Simulation summary

compound; symmetry; case; theory; result
Hg2Zn6S5Se3; R3m; neutral S vacancy (site 2 of 5), 48-atom cell; M06-HF; "calculated widest gap near the Fermi level 5.948 eV; calculated gap between filled and empty levels 5.948 eV"
(10-10)-oriented hexagonal YNb2B6 surface; P6/mmm; 14.1 Å film; PET-OMat-S (machine-learned potential); surface energy 3.51 J/m2
(10-10)-oriented hexagonal CrPdAs surface; P-62m; 22.4 Å film; DFT-PBEsol; surface energy 1.27 J/m2
Sr2CaIr; Pnma; neutral Xe interstitial, 32-atom cell; DFT-PBEsol; density of states within about 0.4 eV of the Fermi level 0.556 states/eV per atom